DFT results

[r²SCAN] Ba3Ni4O8Sr (space group Imm2), +1% uniaxial strain along [001], other dimensions held (remark: doubtful): harmonic mean of the directional hole effective masses = 1.323 mₑ
[r²SCAN] AlTaO4 (aluminum tantalate) (space group P1) (remark: doubtful): harmonic mean of the directional hole effective masses = 2.977 mₑ
[r²SCAN] 8H-zinc sulfide (space group P63mc): harmonic mean of the directional hole effective masses = 0.439 mₑ; vs experiment: ZnS (phase not stated): hole mass = 0.58 m_e (300 K, zincblende and wurtzite not distinguished)
[r²SCAN+D3(BJ)] C3Cl3N3 (space group C2/c), at 2 GPa (remark: doubtful): harmonic mean of the directional hole effective masses = 1.493 mₑ
[LDA+U] Ba3Ti2O7 (space group Imm2), -2% biaxial strain in the (010) plane: harmonic mean of the directional hole effective masses = 1.232 mₑ
[r²SCAN+D4] B6NP5 (space group Pmm2), +1.5% biaxial strain in the (001) plane: harmonic mean of the directional hole effective masses = 0.286 mₑ, median of the optical transition energies = 6.605 eV
[r²SCAN+rVV10] orthorhombic potassium aluminate, +1.6% biaxial strain in the (001) plane (remark: doubtful): harmonic mean of the directional hole effective masses = 4.583 mₑ
[LMBJ] 1T-platinum disulfide, +2% biaxial strain in the (10-10) plane: harmonic mean of the directional hole effective masses = 0.654 mₑ
[PBEsol+D3] HgGa2Te2Se2 (space group P1): harmonic mean of the directional hole effective masses = 0.195 mₑ
[PBEsol] AlAsCdTe (space group R3m): harmonic mean of the directional hole effective masses = 0.143 mₑ, G_VRH = 23.43 GPa, VRH-averaged elastic modulus E = 61.33 GPa, elastic modulus C11 = 85.93 GPa, elastic modulus C12 = 34.54 GPa
[PBEsol] As2In3NaSe2 (space group P-4m2), on the lattice of CuIn3As2Se2: harmonic mean of the directional hole effective masses = 0.188 mₑ
[rev-vdW-DF2] Ge2SeTe (space group Cm): harmonic mean of the directional hole effective masses = 0.419 mₑ, G_VRH = 15.66 GPa, VRH-averaged elastic modulus E = 39.51 GPa, median of the optical transition energies = 2.219 eV, VRH Poisson's ratio = 0.262
[rSCAN] Cl2ILi (space group P63/mmc), at 0.5 GPa: harmonic mean of the directional hole effective masses = 0.875 mₑ
[PBEsol] AlCuMg2S4 (space group I-42m): harmonic mean of the directional hole effective masses = 1.138 mₑ, G_VRH = 23.42 GPa, VRH-averaged elastic modulus E = 63.32 GPa, elastic modulus C11 = 88.07 GPa, elastic modulus C12 = 61.88 GPa
[mTASK] Rb2SiAsP (space group Ima2): harmonic mean of the directional hole effective masses = 1.075 mₑ
[PBEsol] PbSSeZn (space group R3m): harmonic mean of the directional hole effective masses = 0.393 mₑ
[r²SCAN+D3(BJ)] CdS (space group R-3m): harmonic mean of the directional hole effective masses = 0.581 mₑ, G_VRH = 9.71 GPa, VRH-averaged elastic modulus E = 26.60 GPa, elastic modulus C11 = 95.43 GPa, elastic modulus C12 = 56.91 GPa; vs experiment: CdS (P63mc): Young's modulus = 45 GPa; CdS (hexagonal, P63mc): shear modulus = 15 GPa (293 K, polycrystal average from single-crystal data); CdS (phase not stated): hole mass = 0.8 m_e (weighted average)
[PBEsol] CdI6K2Sn (space group R3), -1% biaxial strain in the (0001) plane: harmonic mean of the directional hole effective masses = 0.631 mₑ, energy difference ΔE with respect to the unstrained lattice = 0.732 meV per atom, mean in-plane stress σ_∥ (positive = tensile) = -0.265 GPa
[r²SCAN+D4] C6H6S6 (space group P21/c): harmonic mean of the directional hole effective masses = 3.370 mₑ
[SCAN] Ge4N8PbSi (space group I-4) (remark: doubtful): harmonic mean of the directional hole effective masses = 1.435 mₑ
[PBEsol] PbZrO3 (lead zirconate) (space group R-3c): harmonic mean of the directional hole effective masses = 0.689 mₑ, median of the optical transition energies = 5.924 eV
[r²SCAN] Mg4O16Te3W (space group C2), -2% biaxial strain in the (001) plane (remark: doubtful): harmonic mean of the directional hole effective masses = 5.771 mₑ
[PBEsol] Mg4S4SeZn (space group R3m): harmonic mean of the directional hole effective masses = 0.426 mₑ
[PBEsol] Cd3MgSeTe3 (space group P3m1): harmonic mean of the directional hole effective masses = 0.221 mₑ, G_VRH = 12.98 GPa, VRH-averaged elastic modulus E = 35.31 GPa, elastic modulus C11 = 60.54 GPa, elastic modulus C12 = 35.20 GPa
[r²SCAN] BaHLi2P (space group Cmcm): harmonic mean of the directional hole effective masses = 0.436 mₑ
[TASK] BrClIn2O8Sb4 (space group I4/mmm): harmonic mean of the directional hole effective masses = 0.733 mₑ
[vdW-DF2] GeHf2O8Sn (space group I-4m2), +2.25% shear strain between [110] and [001] (remark: doubtful): harmonic mean of the directional hole effective masses = 1.633 mₑ
[BLYP] NaCdCO3F (space group P-6m2) (remark: doubtful): harmonic mean of the directional hole effective masses = 6.182 mₑ
[LDA] WSBr4 (tungsten thiotetrabromide) (space group P-1) (remark: doubtful): harmonic mean of the directional hole effective masses = 1.856 mₑ
[OFR2] LaNa2O4Y (space group P2/m): harmonic mean of the directional hole effective masses = 1.354 mₑ
[PBEsol] Ca4Cd2As2BiSb (space group Cm), on the lattice of Ca4Mg2As2BiSb: harmonic mean of the directional hole effective masses = 0.273 mₑ
[AK13] Ga4Se3S (space group P63mc), at 1.5 GPa: harmonic mean of the directional hole effective masses = 0.501 mₑ